With transition-state theory on PBEsol, we obtain for the Co adatom on pseudomorphic 2 ML Ni/Cu(100) (remark: not checked against measurements; the added element's arrangement is assumed; the prefactor is assumed, and may be tenfold off) an exchange rate per path with a surface atom at 25 °C of 9.7 s⁻¹, an exchange rate per path with a surface atom at 100 °C of 2100 s⁻¹, an exchange rate per path with a surface atom at 250 °C of 920000 s⁻¹ and an exchange rate per path with a surface atom at 400 °C of 2.7e+07 s⁻¹.